DFT results

DFT-PBEsol run on MgBeZn4Se6 in P3m1, trigonal, antimony-on-zinc substitution (SbZn) (site 1 of 4), 1/12 substitution finished: a-axis length = 3.960 Å, c lattice constant = 19.91 Å, mean dopant–neighbour distance over the 4 closest atoms = 2.816 Å, change in cell volume per atom = 2.003 %